Computed values

compound  system  theory  remark  standard deviation of the whole ESR pattern from In, Ga and H hyperfine splittings [mT]  standard deviation of the whole ESR pattern from In, Ga and H hyperfine splittings (without the nucleus that adds most) [mT]  participation ratio of the spin (as a share of a cell of about 170 atoms)
low-density amorphous structure of InGaZnO4 at 5.53 grams per cubic centimetre  interstitial H (charge 0; as H on metal; nearest metals Zn at 1.7 Å, In at 2.4 Å, Zn at 2.7 Å, Zn at 3.0 Å and Zn at 3.8 Å)  r²SCAN  not checked against measurements; a learned potential made the glass; the structure isn't a minimum in HSE06; this form is never the stable one in HSE06  19.6  12.8  0.038